- Na5CuN2 [I4/mmm]: MACE-MPA-0 (machine-learned potential) (remark: doubtful: the cell and its end members may not have kept one structure) energy of mixing from Cu3N and Na3N in the Pm-3m structure -141.0 meV/atom